Calculated properties

| Formula | Case | Theory | Remark | Shortest bond length Cl-Co (to the surface) [Å] | Longest bond length Cl-Co (to the surface) [Å] | Height above the adsorbate-free surface's top heavy atom [Å] |
|---|---|---|---|---|---|---|
| clean Co(0001) | Cl atom (bonded to 3 Co of the surface; one of 2 alike) of reacted GaCl3 (split into ClGa (on Co) and 2 × Cl (on Co)), surface concentration Γ = 1.19 nm⁻² | r²SCAN+rVV10 | other products may be lower | 2.32 | 2.34 | 1.9 |